Calculated properties

MgPd2Cu (Fm-3m), (110) surface, 6.4 Å film by MACE-MPA-0 (machine-learned potential) -> surface energy 1.18 J/m2
In₂Mg₂SrZn₂ (#166), (112̄0) face, 11.5 Å film by PET-MAD-S 1.6 (machine-learned potential) -> surface energy 0.74 J/m2